Calculated properties

| Crystal | Functional | Remark | Surface migration energy by the hopping mechanism, easiest direction [eV] |
|---|---|---|---|
| single Na adatom on F-terminated Si(111) (one F per surface Si atom) | HSE06//r2SCAN+rVV10 | the same calculation in r2SCAN+rVV10 missed its lab check on barriers; the program warned about an electronic state; may depend on the cell and k-mesh; an idealized termination | 0.185 |